{"formula": "monoclinic Cs4Rb4ZnHgBi4", "sg": "#12", "xc": "HSE06", "remark": "doubtful", "hole conductivity effective mass (directional harmonic mean) [m₀]": 1.208}
{"formula": "CdIn2SiO6", "sg": "R3", "case": "+4.5% uniaxial strain along [0001]", "xc": "rMS-RPBEl", "hole conductivity effective mass (directional harmonic mean) [m₀]": 2.229}
{"formula": "monoclinic phosphoric acid", "sg": "#8", "xc": "r2SCAN+D3(BJ)", "remark": "doubtful", "hole conductivity effective mass (directional harmonic mean) [m₀]": 2.829}
{"formula": "rhombohedral Pb5STe4", "sg": "#166", "xc": "r2SCAN", "hole conductivity effective mass (directional harmonic mean) [m₀]": 0.142}
{"formula": "rhombohedral BaB2HfO6", "sg": "#148", "xc": "PBEsol", "hole conductivity effective mass (directional harmonic mean) [m₀]": 3.773, "isotropic shear modulus μ (Hill approximation) [GPa]": 41.64, "Young's modulus E in the Hill approximation [GPa]": 109.7, "stiffness matrix element C11 [GPa]": 252.2, "stiffness matrix element C12 [GPa]": 76.64}
{"formula": "Ca4Bi2O", "sg": "I4/mmm", "case": "+2.4% shear strain between [001] and [100]", "xc": "r2SCAN", "hole conductivity effective mass (directional harmonic mean) [m₀]": 0.228, "energy relative to the unstrained structure [meV atom⁻¹]": 1.362, "shearing stress (τ) [GPa]": 0.678}
{"formula": "triclinic Sc2Si4O11", "sg": "#2", "case": "6 GPa", "xc": "rev-vdW-DF2", "hole conductivity effective mass (directional harmonic mean) [m₀]": 2.246}
{"formula": "rhombohedral C6H12N3OP", "sg": "#160", "xc": "r2SCAN+D3(BJ)", "hole conductivity effective mass (directional harmonic mean) [m₀]": 1.960}
{"formula": "trigonal InCdCrBr6", "sg": "#149", "xc": "mTASK", "hole conductivity effective mass (directional harmonic mean) [m₀]": 0.360, "largest single-site spin moment (m_max) [μ_B]": 3.422}
{"formula": "Rb2Sn2PBi", "sg": "P3m1", "xc": "TASK", "remark": "doubtful: the gap is so narrow that the bands may be inverted", "hole conductivity effective mass (directional harmonic mean) [m₀]": 0.189}
{"formula": "trigonal InGa7Se7S", "sg": "#156", "case": "4.5 GPa", "xc": "LDA", "hole conductivity effective mass (directional harmonic mean) [m₀]": 0.192}
{"formula": "Ag3CuSe2", "sg": "R-3m", "xc": "r2SCAN", "hole conductivity effective mass (directional harmonic mean) [m₀]": 0.708, "relative energy vs. the R32 polymorph [meV atom⁻¹]": 118.5}
{"formula": "monoclinic CoAsO4", "sg": "#12", "xc": "r2SCAN+rVV10", "remark": "doubtful", "hole conductivity effective mass (directional harmonic mean) [m₀]": 3.754}
{"formula": "cubic silicon tetrachloride", "sg": "#217", "case": "1 GPa", "xc": "r2SCAN+D3(BJ)", "hole conductivity effective mass (directional harmonic mean) [m₀]": 1.697}
{"formula": "ilmenite-type zinc metastannate", "case": "uniaxial [0001] strain of -1%", "xc": "PBEsol", "hole conductivity effective mass (directional harmonic mean) [m₀]": 2.636, "energy relative to the unstrained structure [meV atom⁻¹]": 0.697, "uniaxial stress (+ tensile, − compressive) [GPa]": -1.675}
{"formula": "Li2MgCdSb2", "sg": "P-4m2", "xc": "LDA", "hole conductivity effective mass (directional harmonic mean) [m₀]": 0.154, "isotropic shear modulus μ (Hill approximation) [GPa]": 26.85, "Young's modulus E in the Hill approximation [GPa]": 67.19, "stiffness matrix element C11 [GPa]": 85.04, "stiffness matrix element C12 [GPa]": 20.55}
{"formula": "monoclinic BiAs2ScSe2Te4", "sg": "#6", "xc": "r2SCAN+rVV10", "hole conductivity effective mass (directional harmonic mean) [m₀]": 0.281}
{"formula": "Lu2CCl2", "sg": "R-3m", "case": "+2% uniaxial strain along [1-100]", "xc": "r2SCAN+D3(BJ)", "remark": "doubtful", "hole conductivity effective mass (directional harmonic mean) [m₀]": 1.002}
{"formula": "corundum-type In2O3", "sg": "R-3c", "xc": "HLE16", "remark": "doubtful", "hole conductivity effective mass (directional harmonic mean) [m₀]": 2.080}
{"formula": "TeAsBr", "sg": "C2/m", "case": "on the lattice of TeAsI", "xc": "MGGAC", "remark": "doubtful", "hole conductivity effective mass (directional harmonic mean) [m₀]": 1.006}
{"formula": "orthorhombic tin monoxide", "sg": "#31", "case": "+2.25% [100]/[001] shear strain", "xc": "rev-vdW-DF2", "hole conductivity effective mass (directional harmonic mean) [m₀]": 0.885, "energy relative to the unstrained structure [meV atom⁻¹]": 0.759, "shearing stress (τ) [GPa]": 0.526}
{"formula": "orthorhombic hafnium oxide", "sg": "#60", "case": "uniaxial [001] strain of +0.75%", "xc": "PBEsol", "remark": "doubtful: two programs disagree under PBEsol", "hole conductivity effective mass (directional harmonic mean) [m₀]": 2.635}
{"formula": "monoclinic beryllium diphosphide", "sg": "#14", "case": "(010)-plane biaxial strain: +0.5%", "xc": "PBEsol", "hole conductivity effective mass (directional harmonic mean) [m₀]": 0.416, "energy relative to the unstrained structure [meV atom⁻¹]": 0.453, "mean in-plane stress (negative in compression) [GPa]": 0.959}
{"formula": "trigonal GaAlP2", "sg": "#156", "xc": "PBEsol", "hole conductivity effective mass (directional harmonic mean) [m₀]": 0.325}
{"formula": "tetragonal BaSr2AlO4F", "sg": "#140", "xc": "r2SCAN", "hole conductivity effective mass (directional harmonic mean) [m₀]": 1.925}
{"formula": "monoclinic C10H8I2N2Pt", "sg": "#15", "case": "1.5 GPa", "xc": "r2SCAN+D3(BJ)-ATM", "remark": "doubtful", "hole conductivity effective mass (directional harmonic mean) [m₀]": 2.351}
{"formula": "orthorhombic potassium aluminate", "sg": "#61", "case": "(001)-plane biaxial strain: -0.8%", "xc": "r2SCAN", "remark": "doubtful", "hole conductivity effective mass (directional harmonic mean) [m₀]": 3.562}
{"formula": "orthorhombic Cu2TiSe2Te", "sg": "#44", "case": "(001)-plane biaxial strain: -1.5%", "xc": "r2SCAN", "hole conductivity effective mass (directional harmonic mean) [m₀]": 0.534, "energy relative to the unstrained structure [meV atom⁻¹]": 2.127, "mean in-plane stress (negative in compression) [GPa]": -0.929}
{"formula": "tetragonal calcium thioaluminate", "sg": "#97", "case": "uniaxial [100] strain of +1.6%", "xc": "PBEsol", "remark": "doubtful", "hole conductivity effective mass (directional harmonic mean) [m₀]": 1.113}
{"formula": "orthorhombic Ge4SeTe3", "sg": "#26", "xc": "TM", "hole conductivity effective mass (directional harmonic mean) [m₀]": 0.142}
{"formula": "orthorhombic C2N2S2Se", "sg": "#62", "case": "1 GPa", "xc": "N12", "hole conductivity effective mass (directional harmonic mean) [m₀]": 2.222}
{"formula": "monoclinic CCl3F3Si", "sg": "#12", "xc": "r2SCAN+D3(BJ)", "remark": "doubtful", "hole conductivity effective mass (directional harmonic mean) [m₀]": 2.684}